r2SCAN run on monoclinic Sc3InAl2N6 (space group P2/m, No. 10), neutral N vacancy (next to 4 Al and 2 Sc), 24-atom simulation cell, with respect to the elemental phases finished: defect formation enthalpy ΔHf = 4.06 eV
vdW-DF run on hexagonal RhCo3 (space group P63/mmc, No. 194), neutral interstitial C, 24-atom simulation cell, Co-rich chemical potentials (remark: doubtful: it includes the strain energy of another functional's geometry) finished: defect formation enthalpy ΔHf = 1.32 eV
HSE06 run on AgHg2I5 (space group P1), neutral I vacancy (site 4 of 5), 32-atom cell, from the pure elements (remark: doubtful: it includes the strain energy of another functional's geometry) finished: defect formation enthalpy ΔHf = 1.60 eV
r2SCAN+rVV10 run on cubic Y6In2CO (space group Fm-3m, No. 225), neutral interstitial C, 30-atom simulation cell, with respect to the elemental phases finished: defect formation enthalpy ΔHf = 0.71 eV